Computed values

According to DFT-r2SCAN, AlTaO4 in Cm (Cm order with 50% unlike pairs) has an energy relative to the Cmc21 ordering of -33.09 meV per atom.